First-principles data

PET-MAD (a learned potential) gives O/Ru(0001) after exposure to 1 L of O2 at 450 K a differential adsorption energy ΔE_diff of the last O adatoms of -3.63 eV and an adsorption energy averaged over all adsorbed O atoms of -3.60 eV.
r²SCAN (VASP) predicts that oxygen on W(110), after 10 L of O2 at 300 K has a differential adsorption energy ΔE_diff of the last O adatoms of -4.31 eV and an adsorption energy averaged over all adsorbed O atoms of -4.26 eV.